Computed values

ordered Hf$_{0.5}$Zr$_{1.5}$C (R$\bar{3}$m) / r²SCAN, from the Fermi surface / direction-averaged plasma frequency: 2.87 eV
ordered Mg$_{0.5}$Hg$_{0.25}$Zn$_{0.25}$S (I$\bar{4}$2m), temperature: 300 / HSE06 hybrid DFT / lattice thermal conductivity along the c axis at 300 K (BTE, HSE06): 3.70 W m⁻¹ K⁻¹
K$_2$Ni$_{12}$As$_7$ (P$\bar{6}$) / r2SCAN meta-GGA / current spin polarization (I$_{maj}$ − I$_{min}$)/(I$_{maj}$ + I$_{min}$): 0.00 % / min. plasma freq. over all directions: 1.57 eV / intraband plasma frequency maximised over crystal directions: 3.70 eV / bulk resistivity times mean free path, ρ$_{0λ}$: 20.8 10⁻¹⁶ Ω m² / ρλ along the best axis: 10.4 10⁻¹⁶ Ω m² / resistivity–mean free path product along the least favorable axis: 41.6 10⁻¹⁶ Ω m²
SbS$_2$ (C2/m) / HSE06 hybrid DFT / theoretical bandgap energy: 1.72 eV